{"formula": "3R-molybdenum disulphide", "sg": "R3m", "case": "substitutional Cu on the Mo site (Cu_Mo)", "xc": "DD-RSH-CAM", "Cu–S nearest-neighbour bond length for charge 0 [Å]": 2.33, "Δr(Cu) from the lattice site, q = 0 [Å]": 0.38, "Cu–S nearest-neighbour bond length for charge -1 [Å]": 2.33, "Δr(Cu) from the lattice site, q = -1 [Å]": 0.37, "Cu–S nearest-neighbour bond length for charge -2 [Å]": 2.32, "Δr(Cu) from the lattice site, q = -2 [Å]": 0.43}